First-principles data

| formula | space group | system | functional | remark | result |
|---|---|---|---|---|---|
| glassy InGaZnO4 | - | O atom (bonded to 2 In and 1 Zn; 3.17 Å from the defect) at an O vacancy (charge 0; the missing O was bonded to 1 In, 1 Ga and 1 Zn; nearest metals Zn at 1.6 Å, Ga at 1.9 Å, In at 1.9 Å, Ga at 2.6 Å and Ga at 3.0 Å) | HSE06 on r2SCAN geometries | such values missed their lab check; a learned potential made the glass | quadrupole coupling C_Q of ¹⁷O 6.04 MHz |
| OH-terminated amorphous SiO2 (4.1 OH nm⁻²) | - | C atom (in C12H14Hf; bonded to 3 C and Hf; one of 2 alike) of the adsorbed product of the step O-H* + O-Hf(MeCp)2(OMe)* → (O)2Hf(MeCp)2* + MeOH (earlier: Hf(MeCp)2Me(OMe) binds at O-H and loses Me as CH4), coverage 0.69 per nm² | r2SCAN+rVV10 | one small patch, and a learned potential made the glass; the surface is metastable, as it has a lower form; the product may have lower forms | shortest bond length C-C 1.41 Å; longest bond length C-C 1.49 Å; bond length C-Hf 2.53 Å; height above the adsorbate-free surface's top heavy atom 0.6 Å |
| ScPdGe | P-62m, no. 189 | r2SCAN structure | DFT-r2SCAN | - | product ρλ of resistivity and mean free path (constant mean free path, along a) 18.4 ×10⁻¹⁶ Ω m²; product ρλ of resistivity and mean free path (constant mean free path, along c) 10.4 ×10⁻¹⁶ Ω m²; product ρλ of resistivity and mean free path (constant mean free path, from the conductivity's mean over directions) 14.6 ×10⁻¹⁶ Ω m² |
| CaPtSb | Pnma, no. 62 | r2SCAN structure, axes b < a < c | LAK | - | product ρλ of resistivity and mean free path (constant mean free path, along a) 27.6 ×10⁻¹⁶ Ω m²; product ρλ of resistivity and mean free path (constant mean free path, along b) 12.6 ×10⁻¹⁶ Ω m²; product ρλ of resistivity and mean free path (constant mean free path, along c) 24.8 ×10⁻¹⁶ Ω m²; product ρλ of resistivity and mean free path (constant mean free path, from the conductivity's mean over directions) 19.3 ×10⁻¹⁶ Ω m² |
| bare Co(0001) | - | Cl atom (bonded to 3 Co of the surface; one of 2 alike) of reacted AlCl3 (split into AlCl (on Co) and 2 × Cl (on Co)), coverage 1.19 per nm² | PBEsol ΔSCF on r2SCAN+rVV10 geometries | not checked against measurements; other products may be lower | core-level Cl 2p3/2 binding-energy shift (relative to Cl bonded to Al in gaseous AlCl3, after adding the adsorbate-free surface's work function) -2.64 eV |
| gas-phase dissociative ionization e⁻ + GaCpMe2 → GaCpMe⁺ + CH3 + 2 e⁻ | - | - | r2SCAN-D4//ωB97X-D3(BJ) | not checked against measurements | thermochemical threshold energy at 0 K 8.37 eV |
| gas-phase DEA channel GaBr3(C2H4) + e⁻ → GaBr3⁻ + C2H4 | - | - | B2GP-PLYP-D3(BJ)//ωB97X-D3(BJ) | not checked against measurements | thermochemical threshold energy at 0 K -1.55 eV |
| pristine iridium (111) substrate | - | surface Ir atom (bonded to 9 Ir, and to Si of the adsorbate; level with the adsorbate-free surface's top heavy atom; one of 2 alike) beside the adsorbed product of the step SiH2Cl* → SiH2* + Cl* (earlier: SiH2Cl2 dissociates at its bond to Cl), coverage 0.98 per nm² | r2SCAN+rVV10 | one H had left the Si atom beforehand, which the equation doesn't show; the product may have lower forms | shortest bond length Ir-Ir 2.65 Å; longest bond length Ir-Ir 2.82 Å; bond length Ir-Si (to the adsorbate) 2.30 Å |